crystal  space group  theory  polycrystalline P-wave velocity [km/s]  isotropic aggregate VS [km/s]  Debye temperature from elastic wave velocities [K]
TiAlCo2  P4/mmm  DFT (PBEsol)  6.880  3.733  542.7
RhAl₂  Fm3̄m  PET-MAD-S 1.6 (machine-learned potential)  5.513  2.415  317.7
Sr₃SnS  Pm3̄m  optB88-vdW  4.250  2.521  252.3
L12 Pd₃Sn  -  PET-OMAD-S (machine-learned potential)  4.678  2.340  312.3